First-principles data

We ran HSE06 hybrid DFT on S_P in orthorhombic B4PAs2Sb (space group Pmm2) (1 out of 8) and found that its substitution energy is 2.29 eV.
We ran HISS on the (001) surface of CrAl2 (space group I41/amd) (17.3 Å film) and found that its E_vac − E_F is 4.52 eV.
We ran HSE06 hybrid DFT on neutral V_Rh (next to 1 Pd and 11 Rh) in tetragonal Rh8Pd (space group I4/mmm) (27-atom simulation cell, Rh-rich chemical potentials) (remark: doubtful: it includes the strain energy of another functional's geometry) and found that its E_form is 1.90 eV.
When the (010) surface of Mo6Ag (space group Fmmm) (8.8 Å film) is calculated with r2SCAN meta-GGA, the ⟨d_NN⟩ is 2.639 Å, the z_max − z_min of the slab's atomic positions is 6.899 Å and the minimum interatomic distance is 2.511 Å.